Simulation summary

formula  symmetry  system  theory  energy of substitution [eV]
hexagonal Ti$_4$C$_2$SSe  P$\bar{6}$m2  Cl-on-S substitution, 1 in 4  r2SCAN meta-GGA  1.00